Computed values

| compound | system | method | remark | result |
|---|---|---|---|---|
| benzotriazole adsorbed on bare NiAl(110) | coverage 1.08 per nm², intact | vdW-DF2 | - | shortest bond from adsorbate N to surface Ni 2.00 Å |
| adsorbed NO on the Ni-terminated (100) surface of δ-Ni$_2$Si (axis convention b < a < c) | - | rev-vdW-DF2 | - | shortest bond from adsorbate N to surface Ni 1.67 Å; N-O bond length within the adsorbate 1.16 Å |
| adsorbed NO on Ni(111) | - | rev-vdW-DF2 | - | shortest bond from adsorbate N to surface Ni 1.86 Å; N-O bond length within the adsorbate 1.21 Å |
| N$_2$ adsorbate on a clean NiSi(010) substrate, space group Pnma (No. 62, standard setting), b shortest | molecular adsorption, coverage 0.89 nm⁻² | RPBE | the thin slab distorts; the surface is metastable, as it has a lower form | shortest bond from adsorbate N to surface Ni 1.90 Å |